Q: What does M05-2X give for stannite Cu2ZnGeS4 in I-42m, no. 121 (-1% biaxial strain in the (001) plane)?
A: The calculated minimum direct band gap is 4.522 eV.
In the lab, unstrained Cu2ZnGeS4 (stannite, I-42m) shows a band gap of 2.25 eV (300 K, direct).